Within HSE06 hybrid DFT, HgZn2Cd2STe4 in P1 (P1 ordered phase, 56% dissimilar pairs) is found to have a heat of formation of -0.55 eV atom⁻¹.
Within HSE06 hybrid DFT, Ti3Co4Cu in R-3m is found to have a heat of formation of -0.08 eV atom⁻¹.
AgKIn2O2 in Cm was studied in MS-PBEl (remark: doubtful: it includes the strain energy of another functional's geometry), where its heat of formation equals -0.84 eV atom⁻¹.
W2RuAg in P4/mmm was studied in DFT-LDA, where its heat of formation equals 0.40 eV atom⁻¹.
Within DFT-LDA, C10H10Cl2HgN6O2 in P-1 (remark: doubtful: it includes the strain energy of another functional's geometry) is found to have a heat of formation of -0.34 eV atom⁻¹.
Within HSE06 hybrid DFT, InTaO4 in C2 is found to have a heat of formation of -2.44 eV atom⁻¹.
Within r2SCAN+rVV10, ZrTiSe4 in P2/m (remark: doubtful: it includes the strain energy of another functional's geometry) is found to have a heat of formation of -1.42 eV atom⁻¹.
Ba4SbTe2Cl in I4/mmm was studied in vdW-DF-cx, where its heat of formation equals -1.89 eV atom⁻¹.